First-principles data

Q: What does DFT (r2SCAN) give for In5Rh6Ti in Cmmm?
A: The imaginary part of the dielectric constant due to interband transitions at 3 eV is 13 and the imaginary part of the dielectric constant due to interband transitions at 5 eV is 7.5.